Simulation summary

crystal & space group & case & method & remark & result \\
\hline
H-terminated Ge(110) (one H per surface Ge atom) & - & etch step (*Ge)(*GeH)GeF2 → the surface without it + GeF2(g) (GeF2 leaving; once the site has reacted with 1 HF), A$_{cell}$ = 1.36 nm² & r2SCAN+rVV10 & so low a frequency is only rough & lower bound on the wavenumber of the unstable (imaginary) mode at the TS 147 cm^-1 \\
t-HfO$_2$ (001) slab in vacuum (P42/nmc, 4 cation layers) & - & indices referred to a 3.6 × 3.6 × 5.2 Å cell, in-plane lattice parameters optimized, as-cut areas used, clean surfaces & r2SCAN+rVV10 & not checked against measurements; the film left that phase as it relaxed, and what it became depends on the search; the k-mesh can miss a band edge & average electron affinity (EA) of the top and bottom surfaces 3.34 eV \\
bare GaN(10-10) & - & F atom (bonded to Ga of the surface; F-surface Ga 1.75 Å) of reacted SF6 (split into F3S (on N), F (on N) and 2 × F (on Ga)), coverage 1.01 per nm² & PBEsol ΔSCF on r2SCAN+rVV10 geometries & not checked against measurements; other products may be lower & F 1s BE shift (reference: F attached to S in SF$_6$ vapor) -6.22 eV \\
sixfold-coordinated site on ScF$_3$(100) & - & reaction Sc* + F* + HCOOH(g) → Sc(HCOO)* + HF(g) at a top Sc atom (originally bonded to 6 F), 1.62 nm² slab cell & r2SCAN+rVV10 & not checked against measurements & reaction energy of the ligand's uptake -0.75 eV \\
Se-for-N substitution at a threefold N bonded to two Si and one Ga, close to the interface between Si$_3$N$_4$ and the polar faces of Al$_{0.25}$Ga$_{0.75}$N & - & 1.3 Å into the a-Si$_3$N$_4$ layer from interface 1 with the (0001) metal face of Al$_{0.25}$Ga$_{0.75}$N & HSE06 hybrid DFT & one site in one model; shallow levels aren't counted; the defect moves or rebonds away from this site & q(E$_F$ = E$_{VBM}$), Al$_{0.25}$Ga$_{0.75}$N 2 e; q(E$_F$ = E$_{CBM}$), Al$_{0.25}$Ga$_{0.75}$N 0.00 e \\
N replacing O near the interface of SiO$_2$ on the polar GaN surfaces & - & 0.7 Å inside the a-SiO$_2$ layer, measured from interface 1 with the Ga-face (0001) of GaN, site bonded to 2 Ga atoms and 1 Si atoms & r2SCAN meta-GGA & one site in one model; the same calculation in HSE06 missed its lab check & +1/0 trap level above the GaN valence band edge 0.10 eV; 0/-1 trap level above the GaN valence band edge 1.42 eV \\
bare (110)-oriented copper surface & - & ordered monolayer of the carboxylic acid C9H18O2 (R-COOH → RCOO* + ½ H2, R = octyl), molecular coverage 3.72 nm⁻², 1 per periodic cell & BEEF-vdW on rev-vdW-DF2 geometries & not checked against measurements & work function of the unfunctionalized surface 4.66 eV \\
clean hexagonal La$_2$O$_3$(0001) & - & ordered monolayer of the amine C6H7N (R-NH2 → RNH2*, R = phenyl), molecular coverage 3.74 nm⁻², 2 per periodic cell & rev-vdW-DF2 & not checked against measurements & average reaction energy per adsorbate (uncoated surface and gas as reference, negative = favourable) -0.99 eV; reaction energy per unit area relative to the uncoated surface and gas-phase molecules (negative = favorable) -3.7 eV/nm² \\
α-cristobalite SiO2(101) with 4.9 single silanols per nm² & - & etch step (*CH2)Si(CH3)3 + HCl(g) → *CH3 + SiCl(CH3)3(g) (HCl breaking the last Si-C back bond), 1.63 nm² cell & HSE06-D3(BJ)//r2SCAN+rVV10 with a CCSD(T) cluster correction & r2SCAN+rVV10 missed its lab check on barriers & energy barrier from the adsorbed reactants to the transition state 1.21 eV; saddle-point energy relative to the separated-reactant asymptote 0.89 eV; reverse barrier from the adsorbed products 2.31 eV; overall reaction barrier, taken as the greatest climb from any state to a later one on the energy profile including desorption 1.21 eV \\
β-Si$_3$N$_4$(0001) functionalized with 6.0 NH$_2$ and 6.0 NH per square nanometer & - & reaction N-Zr(NH2)(NMe2)2* + NH3 → N-Zr(NH2)2(NMe2)* + HNMe2 (co-reactant's ligand exchange; following N-H* + Zr(NMe2)4 → N-Zr(NMe2)3* + HNMe2 and then N-Zr(NMe2)3* + NH3 → N-Zr(NH2)(NMe2)2* + HNMe2; the grafted Zr is bonded to one NH and one NH2 of the surface), A$_{cell}$ = 1.50 nm² & r2SCAN+rVV10 & charges from the smooth valence density & AIM charge of the reacting Zr atom in the transition structure 2.44 e; AIM charge of the reacting H atom in the transition structure 0.49 e \\
reaction Ti(NH3)CpCl2* → Ti(NH3)CpCl* + Cl* on N/Ti-terminated TiN(100) & - & - & RPBE//rev-vdW-DF2 & this method puts whole depositions too far uphill & ΔE of reaction with adsorbates at infinite separation -0.28 eV \\
OsAl & Pm$\bar{3}$m & unsupported Ø 0.48 nm nanowire with [100] axial orientation, made, periodic Al$_2$Os$_2$ cell of 4 atoms, current parallel to the wire, at 300 K & PBEsol + non-self-consistent spin-orbit coupling on rescaled r2SCAN geometries & not checked against measurements & ballistic conductance at -0.2 eV relative to the Fermi level 3.62 G₀; ballistic conductance at -0.1 eV relative to the Fermi level 4.84 G₀; ballistic conductance at +0.1 eV relative to the Fermi level 3.40 G₀; ballistic conductance at +0.2 eV relative to the Fermi level 2.92 G₀ \\
carbon solute at the Σ11[1$\bar{1}$0](113) symmetrical tilt grain boundary in face-centered cubic silver & - & lowest-energy interstitial site, one solute atom per 0.70 nm² & r2SCAN meta-GGA & this method missed its lab check & solute binding energy relative to an interstitial site in bulk Ag, negative if bound -0.31 eV \\
the reaction AlCl3* + CuCl* → AlCl4* + Cu* on Al/Cu-terminated θ-CuAl2(101) & - & - & rev-vdW-DF2 & this method missed its lab check & barrier height from the separately adsorbed reactants 0.49 eV \\
the gas-phase ligand exchange SiH2(CH3)(N(CH3)2) + Al(CH3)3 → SiH(CH3)2(N(CH3)2) + AlH(CH3)2 & - & - & r2SCAN-D4//ωB97X-D3(BJ) & not checked against measurements & enthalpy change of the reaction at 298 K -2.4 kJ/mol \\
4H-SiC (P63mc) doped with vanadium to 1.3×10²¹ cm⁻³ (2.78% of the silicon sites) & - & charge-neutral periodic doping, quasicubic site bonded to 4 carbon atoms, cell fixed to the undoped r2SCAN lattice, dopant site symmetry m, no spin-orbit interaction & HSE06 on r2SCAN geometries & not checked against measurements; another form is close in energy, and other methods may prefer it; other states lie between the host-like edges & theoretical E$_g$(doped) − E$_g$(undoped), taken between host-like band edges 0.012 eV; theoretical E$_g$ between filled and empty bands (doped supercell, sampled k-points) 2.247 eV \\
nitrided Si(001)/SiO$_2$ stack & - & regular Si-Si bond with added O (charge 0; 1.1 Å into the Si from the interface; nearest its centre are O at 0.2 Å, Si at 1.6 Å and Si at 1.6 Å) in a stack & PBEsol on HSE06 geometries & atoms' shifts narrowly missed their lab check; one small model of the interface & defect-induced initial-state Si 2p core-level shift for one atom 4.0 Å from the defect center 0.03 eV; defect-induced initial-state Si 2p core-level shift for one atom 4.1 Å from the defect center -0.13 eV; defect-induced initial-state O 1s core-level shift for one atom 4.5 Å from the defect center -0.01 eV \\
Hf(HCl)(NH$_2$)Cl* formation from Hf(NH$_3$)Cl$_2$* on Hf/N-terminated HfN(100) & - & - & optB88-vdW//rev-vdW-DF2 & the same calculation in rev-vdW-DF2 missed its lab check; only an estimate, as no saddle converged & forward barrier E$_a$,fwd, referenced to the adsorbed reactant 1.63 eV \\
N$_2$O* → NO* + N* on Mo(110) precovered with 2.9 (CH$_3$)$_3$CN/nm² & - & slab cell with a surface area of 1.75 nm² & harmonic transition-state theory on rev-vdW-DF2 & this method missed its lab check on clean surfaces' barriers & log10(k$_{rev}$/s⁻¹) at 300 °C, per site at unit coverages -9.8; log10 of the reactive sticking coefficient at 300 °C, neglecting site blocking by the layer 0.0 \\
antipolar Pbca-Hf$_{0.75}$Zr$_{0.25}$O$_2$ with 6.25% of the host cations replaced by barium and 3.12% of the oxygen sites left vacant to compensate & - & no applied stress, one SQS realization with cell contents Hf$_{23}$Zr$_7$Ba$_2$O$_{62}$ & DFT-LDA & not checked against measurements & energy relative to the polar orthorhombic Pca2_1 phase -27.7 meV per formula unit \\
bare (110)-oriented tantalum surface & - & C atom (in C2H5; bonded to 3 H and C, and to Ta of the surface) of reacted ZnEt2 (split into C2H5Zn (on Ta) and C2H5 (on Ta)), adsorption density 0.81 nm⁻² & r2SCAN+rVV10 & other products may be lower & length of the shortest carbon–hydrogen bond 1.09 Å; max. C-H bond distance 1.15 Å; d(C–C) 1.53 Å; C–Ta(surf) bond length 2.58 Å; vertical position with respect to the top non-H surface atom prior to adsorption 2.7 Å \\
step IrCl(CO)$_3$* → Ir(CO)$_3$* + Cl* on Cl-precovered IrAl(110) (Al/Ir termination, 5.9 Cl nm⁻²) & - & slab cell with a surface area of 1.02 nm² & r2SCAN+rVV10//rev-vdW-DF2 & the same calculation in rev-vdW-DF2 missed its lab check on clean surfaces' barriers; the layer rearranges into a higher form than its reference, and a lower one may exist; an adsorbed state may be short-lived; the barrier may be far too high, as the top wasn't joined to the reactant; no saddle, as the path falls straight to the products & maximum energy along the proposed reaction path, relative to the adsorbed reactant 0.54 eV \\
amorphous indium gallium zinc oxide with an atomic ratio of In:Ga:Zn = 2:1:3 & - & Zn atom (bonded to 4 O and 1 H; to 5 O without the defect; 2.02 Å from the defect) at an O vacancy with one H 3.7 Å away (charge +1; as H on metal; the missing O was bonded to 3 In and 2 Zn; the metals nearest to the vacant site are Zn at 2.2 Å, In at 2.2 Å, In at 2.3 Å, In at 2.5 Å and Zn at 2.5 Å) & LAK on r2SCAN geometries & such values missed their lab check; a learned potential made the glass & QCC C_Q for Zn-67 -27.8 MHz \\
single chromium atom on the (100) face of platinum & - & - & DFT (PBEsol) & the same calculation in r2SCAN+rVV10 missed its lab check on metal adatoms & E$_b$ of the adatom relative to the free atom (negative = bound) -4.775 eV \\
amorphous indium gallium zinc oxide with an atomic ratio of In:Ga:Zn = 4:2:3 & - & O atom (bonded to 2 In, 1 Ga and 1 Zn; 3.04 Å from the defect) at an O vacancy (charge 0; the missing O was bonded to 1 In, 1 Ga and 1 Zn; nearest metals Ga at 1.7 Å, Zn at 1.9 Å, In at 2.4 Å, Zn at 3.0 Å and Zn at 3.5 Å) & r2SCAN meta-GGA & not checked against measurements; a learned potential made the glass; with the core hole its sign may differ & initial-state contribution to the O 1s binding energy shift from the average over O atoms in the defect-free film 0.18 eV; O 1s binding energy shift without final-state effects, relative to the same atom in the absence of the defect -0.01 eV \\
a-AlOF & - & ligand transfer F* + NbCl5 → Cl* + NbFCl4, which hands Cl to a top Al atom (originally bonded to 4 F and 2 O), 1.39 nm² slab cell & rev-vdW-DF2//r2SCAN+rVV10 & r2SCAN+rVV10 missed its lab check on barriers; a higher saddle may lie on the way; a lower path may exist; one site of one small amorphous model; the barrier may be largely the molecule's release from another site; the starting site has a lower form & intrinsic activation energy (relative to the adsorbed reactant) 1.33 eV; saddle-point energy relative to the separated reactants -0.07 eV; reverse barrier from the adsorbed products -0.02 eV; effective barrier including desorption, defined as the largest rise from any state to a later state 1.51 eV \\
gaseous SO2H2 & - & name: dihydridodioxosulfur & binary-encounter-Bethe (BEB) theory on G0W0 levels//ωB97X-D3(BJ) & not checked against measurements & total electron impact ionisation cross-section at 15 eV 0.441 Å²; total electron impact ionisation cross-section at 20 eV 1.59 Å²; total electron impact ionisation cross-section at 30 eV 3.69 Å²; total electron impact ionisation cross-section at 50 eV 5.76 Å²; total electron impact ionisation cross-section at 70 eV 6.44 Å²; total electron impact ionisation cross-section at 100 eV 6.56 Å² \\
a-InGaO (In:Ga = 1:2) & - & O atom (neighbours Ga at 2.05 Å (which has 5 O), In at 2.13 Å (4 O), Ga at 2.14 Å (6 O), In at 2.17 Å (6 O)), pristine structure from quench run 1, 1 eV line broadening, absolute energy scale set by the measured peak of ZnO & LAK with a full core hole on r2SCAN geometries & such values missed their lab check; a learned potential made the glass & photon energy at which the O K-edge absorption cross section first reaches 0.25 Mb 531.69 eV; center of mass of the O K-edge XAS spectrum between 528 and 548 eV 538.43 eV; location of the 1st of 2 maxima in the O K-edge absorption cross-section 533.8 eV; O K-edge XAS peak position (peak 2 of 2) 538.8 eV \\
single tin atom on the (100) face of tungsten & - & - & transition-state theory on r2SCAN+rVV10 & this method missed its lab check on barriers; the slab's magnetism may be an artefact; the prefactor is assumed, and may be tenfold off & site-exchange rate per path with a top-layer atom, 25 °C 7.1e-20 s⁻¹; site-exchange rate per path with a top-layer atom, 100 °C 1.7e-13 s⁻¹; site-exchange rate per path with a top-layer atom, 250 °C 3.4e-06 s⁻¹; site-exchange rate per path with a top-layer atom, 400 °C 0.037 s⁻¹ \\
amorphous indium gallium zinc oxide with an atomic ratio of In:Ga:Zn = 1:3:2 & - & O atom (bonded to 1 Ga and 2 Zn; 3.90 Å from the defect) at an O vacancy (charge +2; the missing O was bonded to 2 Ga and 1 Zn; nearest metals Ga at 1.9 Å, Zn at 2.6 Å, Ga at 2.6 Å, Ga at 3.3 Å and Zn at 3.4 Å) & HSE06 on r2SCAN geometries & such values missed their lab check; a learned potential made the glass & nuclear quadrupole coupling constant C_Q of ¹⁷O -3.02 MHz \\
ZrC & Fm-3m & B trapped at a vacancy of Zr, B next to 4 C, host C displaced off the lattice sites, including the vacancy's formation, B taken from B2H6 with release of H2, removed Zr referred to the pure element & RPBE on rescaled r2SCAN geometries & not checked against measurements & energy of solution ΔE$_{sol}$ (ZPE not included) 6.04 eV; solution energy E$_{sol}$ with r²SCAN ZPE 5.70 eV \\
amorphous indium gallium zinc oxide with an atomic ratio of In:Ga:Zn = 5:1:6 & - & O atom (bonded to 3 In and 1 Zn; 2.52 Å from the defect) at an O vacancy (charge +2; the missing O was bonded to 3 In; nearest metals In at 2.1 Å, In at 2.3 Å, In at 2.4 Å, In at 3.0 Å and In at 3.2 Å) & HSE06 on r2SCAN geometries & such values missed their lab check; a learned potential made the glass & nuclear quadrupole coupling constant C_Q of ¹⁷O -2.96 MHz \\